DFT results

r2SCAN predicts that a neutral Al vacancy (next to 2 Al, 4 As and 2 Sb) in Al$_2$AsSb (Cm) (32-atom cell, μ$_i$ = μ$_i$(pure element)) (remark: doubtful: it includes the strain energy of another functional's geometry) has an E$_{form}$ of 0.68 eV.
PET-OMat-S (machine-learned potential) predicts that neutral antisite Mg on the Rh sublattice in Mg$_2$RhAl$_3$ (P6$_3$/mmc) (36-atom cell, μ$_i$ = μ$_i$(pure element)) has an E$_{form}$ of 3.13 eV.
PBEsol gives a neutral Sc interstitial in Sc3Cu6Ga5 (C2/m) (28-atom cell, from the pure elements) an E$_{form}$ of 0.74 eV.
HSE06+D3(BJ) predicts that a neutral Ta vacancy in TaSe$_2$H (R3m) (28-atom cell, μ$_i$ = μ$_i$(pure element)) (remark: doubtful: it includes the strain energy of another functional's geometry) has an E$_{form}$ of 9.02 eV.